compound & case & functional & remark & electronic reaction energy ΔE$_{r}$ [eV] & reaction free energy ΔG(T = 200 °C, p$_{i}$ = 1 bar for each gas) [eV] & reaction free energy ΔG(T = 300 °C, p$_{i}$ = 1 bar for each gas) [eV] & reaction free energy ΔG(T = 400 °C, p$_{i}$ = 1 bar for each gas) [eV] \\
\hline
the reaction Ni(iPr-dad)2(g) + Al(CH3)3(g) → NiAl(s) + 4 CH3CH(CH3)NCH2(g) + 2/3 CH3CCH(g) + 1/2 C2H4(g) + 1/6 H2(g) & iPr-dad: 1,4-diisopropyl-1,4-diazabutadiene & r²SCAN+rVV10//rev-vdW-DF2 & this method missed its lab check, putting depositions too far uphill & 2.29 & -0.56 & -1.11 & -1.65 \\
reaction CoCp2(g) + SiCl4(g) + 3 H2(g) → CoSi(s) + 2 CpH(g) + 4 HCl(g) & - & optB88-vdW//rev-vdW-DF2 & this method missed its lab check, putting depositions too far uphill & 1.71 & 0.96 & 0.77 & 0.59 \\
reaction TiCpCl3(g) + 1/2 H2(g) + NH3(g) → TiN(s) + CpH(g) + 3 HCl(g) & - & r²SCAN+rVV10//rev-vdW-DF2 & this method missed its lab check, putting depositions too far uphill & 2.12 & 0.96 & 0.77 & 0.59 \\
the reaction WBr5(g) + 5/2 chd(g) → W(s) + 5/2 C6H6(g) + 5 HBr(g) & chd: 1,3-cyclohexadiene & RPBE//rev-vdW-DF2 & this method missed its lab check, putting depositions too far uphill & 0.10 & -2.85 & -3.35 & -3.85 \\
overall deposition reaction Rh(CH$_{2}$CHCH$_{2}$)$_{3}$(g) + 3/2 CH$_{3}$OH(g) → Rh(s) + 3 CH$_{3}$CHCH$_{2}$(g) + 3/2 HCHO(g) & - & RPBE//rev-vdW-DF2 & this method missed its lab check, putting depositions too far uphill & -0.76 & -2.69 & -3.06 & -3.41 \\
gas-to-solid reaction forming one ZrSi$_{2}$(s) from ZrI$_{4}$(g) and 4 SiH$_{2}$Cl$_{2}$(g), with 2 SiI$_{2}$(g) and 8 HCl(g) as by-products & - & RPBE//rev-vdW-DF2 & this method missed its lab check, putting depositions too far uphill & 8.81 & 5.50 & 4.86 & 4.22 \\
reaction Ni(EtCp)2(g) + 14 NH3(g) → Ni(s) + 14 HCN(g) + 23 H2(g) & - & r²SCAN+rVV10//rev-vdW-DF2 & this method missed its lab check, putting depositions too far uphill & 33.57 & 14.29 & 11.38 & 8.41 \\
reaction Ir(CH2CHCH2)(CO)3(g) + 3 (CH3)2NNH2(g) → Ir(s) + 3 CH3NCH2(g) + 3 HCN(g) + 3 CO(g) + 11/2 H2(g) & - & RPBE//rev-vdW-DF2 & this method missed its lab check, putting depositions too far uphill & 6.05 & -2.72 & -4.20 & -5.69 \\
reaction Ru(C6H6)(chd)(g) + 8 H2(g) → Ru(s) + C6H6(g) + 6 CH4(g) & chd: 1,3-cyclohexadiene & RPBE//rev-vdW-DF2 & this method missed its lab check, putting depositions too far uphill & -8.33 & -6.51 & -6.37 & -6.20 \\
reaction Ni(dmap)2(g) + 2 SiH4(g) → NiSi2(s) + Hdmap(g) + CH3N(CH3)CH2C(CH3)O(g) + 4 H2(g) & Hdmap: 1-dimethylamino-2-propanol, dmap: 1-dimethylamino-2-propoxide & optB88-vdW//rev-vdW-DF2 & this method missed its lab check, putting depositions too far uphill & -0.85 & -3.15 & -3.58 & -4.03 \\
reaction Co(tmeda)Cl2(g) + 1/2 (CH3)3CNH2(g) → Co(s) + 5/6 tmeda(g) + 1/2 CH3C(CH2)NH2(g) + 7/12 C2H4(g) + 1/3 HCN(g) + 2 HCl(g) & tmeda: tetramethylethylenediamine & RPBE//rev-vdW-DF2 & this method missed its lab check, putting depositions too far uphill & 1.94 & -0.38 & -0.79 & -1.19 \\
conversion of one MoF$_{6}$(g) with 6 SiH(CH$_{3}$)$_{3}$(g) to Mo(s), releasing 6 SiF(CH$_{3}$)$_{3}$(g) and 3 H$_{2}$(g) & - & RPBE//rev-vdW-DF2 & this method missed its lab check, putting depositions too far uphill & -6.32 & -7.51 & -7.73 & -7.97 \\
reaction 19/7 Mo5Si3(s) + Mo((CH3)3CN)2(N(CH3)2)2(g) → 18/7 MoSi2(s) + Si3N4(s) + 12 MoC(s) + 15 H2(g) & - & rev-vdW-DF2 & this method missed its lab check, putting depositions too far uphill & -3.82 & -13.99 & -15.39 & -16.83 \\
overall reaction Ti(N(CH$_{3}$)$_{2}$)4(g) + 2 SiH$_{4}$(g) → TiSi$_{2}$(s) + 4 HCN(g) + 6 H$_{2}$(g) + 4 CH$_{4}$(g) & - & rev-vdW-DF2 & this method missed its lab check, putting depositions too far uphill & 4.96 & -3.09 & -4.53 & -5.98 \\
reaction 13 Al(CH3CH(CH2)CH3)3(g) + 2 IrF6(g) → Ir2Al9(s) + 4 AlF3(g) + 39 CH3C(CH2)CH3(g) + 39/2 H2(g) & - & rev-vdW-DF2 & this method missed its lab check, putting depositions too far uphill & -5.59 & -44.72 & -51.68 & -58.66 \\
formation of solid Ru$_{2}$Si$_{3}$ via 2 RuH$_{2}$(PF$_{3}$)$_{4}$(g) + 3 SiCl$_{4}$(g) + 4 H$_{2}$(g) → Ru$_{2}$Si$_{3}$(s) + 8 PF$_{3}$(g) + 12 HCl(g) & - & rev-vdW-DF2 & this method missed its lab check, putting depositions too far uphill & 10.12 & 1.37 & -0.33 & -2.00 \\
reaction 3 HfI4(g) + 4 NH3(g) → Hf3N4(s) + 12 HI(g) & - & optB88-vdW//rev-vdW-DF2 & this method missed its lab check, putting depositions too far uphill & 6.53 & 2.47 & 1.94 & 1.40 \\
reaction 11/5 Ti5Si3(s) + SiH2I2(g) → 19/10 Ti5Si4(s) + TiH2(s) + 1/2 TiI4(g) & - & RPBE//rev-vdW-DF2 & this method missed its lab check, putting depositions too far uphill & -2.02 & -1.40 & -1.29 & -1.16 \\
reaction 2 Co(iPr-amd)2(g) + 11 Al(CH3)3(g) + 19/2 H2(g) → Co2Al9(s) + 2 AlH2(iPr-amd)(g) + 6 CH3CHCH2(g) + 4 HCN(g) + 27 CH4(g) & iPr-amd: N,N'-diisopropylacetamidinate & optB88-vdW//rev-vdW-DF2 & this method missed its lab check, putting depositions too far uphill & -12.62 & -20.54 & -22.31 & -23.98 \\
HfF$_{4}$(g) + 3 SiCl$_{4}$(g) + 6 H$_{2}$(g) → HfSi(s) + 2 SiF$_{2}$(g) + 12 HCl(g) & - & optB88-vdW//rev-vdW-DF2 & this method missed its lab check, putting depositions too far uphill & 12.45 & 9.16 & 8.49 & 7.82 \\
reaction 2 Cu(P(CH3)3)(acac)(g) → Cu(s) + Cu(acac)2(g) + 2 P(CH3)3(g) & acac: acetylacetonate & rev-vdW-DF2 & this method missed its lab check, putting depositions too far uphill & 0.54 & -0.07 & -0.18 & -0.28 \\